According to HSE06+D3(BJ), an O dangling bond (backed by two Hf) near the interface of amorphous HfO2 on monolayer WS2 (depth in a-HfO2 = 1.2 Å, relative to interface 2) (remark: one site in one model; shallow levels aren't counted; the defect moves or rebonds away from this site) has a stable charge state with the Fermi level at the VBM of monolayer WS2 of 1 e and a stable defect charge at EC − EF = 0 in 1L WS2 of -1 e.